formula; space group; method; shear modulus G [GPa]; Young's modulus [GPa]
CaPd; Cmcm; PBEsol; 23; 59
trigonal ordered In₀.₂₅Ga₀.₅Al₀.₂₅S; P3m1; r2SCAN; 16; 40